AsGaInN (Pmn21) (-3% biaxial strain parallel to (001)) was studied in r2SCAN+SOC, where its volume equals 18.2 Å³ per atom.
CuPd7 (Fm-3m) was studied in GFN1-xTB (tight binding), where its lowest optical phonon at the zone centre (negative if imaginary) equals 79.47 cm⁻¹.